Simulation summary

Formula & Symmetry & Theory & Elastic stiffness constant C11 [GPa] & Elastic stiffness constant C12 [GPa] & Elastic stiffness constant C13 [GPa] & Elastic stiffness constant C33 [GPa] & Elastic stiffness constant C44 [GPa] & Elastic stiffness constant C14 [GPa] \\
\hline
rhombohedral GdBaO2 & No. 166 & r2SCAN & 198 & 60.1 & 67.0 & 159 & 65.7 & 4.4 \\